Calculated properties

- LaRuSn (space group No. 12), (001) slab, 19.9 Å thin film: HSE06 computed band gap 0.0 eV
- Ba8Mg (space group No. 139): HSE06 computed band gap 0.0 eV
- ordered Mg0.2Cd0.4Hg0.4Te (space group No. 160): HSE06 computed band gap 0.8 eV
- CoNiCuAl3 (space group No. 99), (110) slab, 6.1 Å thin film: HSE06 computed band gap 0.0 eV